Calculated properties

- MoPtAl2 (space group P4/mmm), -3% biaxial strain in the (001) plane: PBEsol (remark: without LO-TO splitting) highest Γ-point phonon frequency 365 cm^-1